We ran LDA on ordered Ge0.75Si0.25O2 (space group Cc, No. 9) and found that its energy per atom referenced to the P2/m atomic arrangement is -1.431 meV atom⁻¹.
When Ga4SSe2Te (space group P3m1, No. 156) is calculated with PBE+D3, the conduction-band effective mass is 0.11 m₀.
We ran PBEsol on B1 HRb and found that its static dielectric constant κ is 8.4.
We ran PBE on Al2As4BGa (space group Pm, No. 6) and found that its calculated minimum direct band gap is 0.417 eV.
We ran PET-OMat-S (machine-learned potential) on intermetallic Zr5Sn3 (space group P6_3/mcm, No. 193) and found that its volume per atom is 22.9 Å³/atom.
When Cu2GePAs (space group P4mm) is calculated with LDA (remark: doubtful: it includes the strain energy of another functional's geometry), the formation energy per atom is 0.19 eV per atom.
We ran PBE+D3(BJ) on ordered In0.5Ga0.5S (space group P6_3mc, No. 186) and found that its volume per atom is 23.8 Å³/atom.
We ran PBE on TiTaNbC3 (space group P-3m1) (P-3m1 order with 0% unlike pairs) and found that its density of states within about 0.4 eV of the Fermi energy is 0.305 states/eV per atom.
We ran PBEsol on intermetallic Ru2CoPtAl4 (space group Cmmm, No. 65) and found that its formation energy per atom is -0.76 eV per atom.
We ran LDA on intermetallic TaMoCuAl5 (space group P4/mmm, No. 123) (under biaxial strain of -3% in the (001) plane) and found that its density of states within about 0.2 eV of the Fermi energy is 0.310 states/eV per atom.
When AsCs2SeY (space group P-6m2, No. 187) (under biaxial strain of -1% in the (0001) plane) is calculated with SevenNet-l3i5+D3(BJ) (machine-learned potential), the volume per atom is 43.5 Å³/atom.
We ran LDA on AuO8SbW2 (space group P2, No. 3) and found that its volume per atom is 12.7 Å³/atom.